First-principles data

HSE06 on r2SCAN geometries run on low-density a-InGaZnO₄ model with ρ = 5.53 g·cm⁻³, H atom (neighbours Ga at 1.60 Å (which has 3 O), Zn at 1.87 Å (4 O), In at 2.44 Å (4 O); nearest O at 2.63 and 2.65 Å) at an O vacancy holding one H (charge 0; as H on metal; the missing O was bonded to 1 In, 1 Ga and 1 Zn; nearest metals Ga at 1.7 Å, Zn at 2.2 Å, In at 2.3 Å, Ga at 2.8 Å and Ga at 3.3 Å) (remark: not checked against measurements; a learned potential made the glass; it may ionize in a larger cell; this form is never the stable one in HSE06) finished: isotropic ¹H hyperfine coupling = 19 MHz, principal ¹H hyperfine value (smallest in size) = 12.1 MHz, principal ¹H hyperfine value (middle in size) = 12.4 MHz, principal ¹H hyperfine value (largest in size) = 32.4 MHz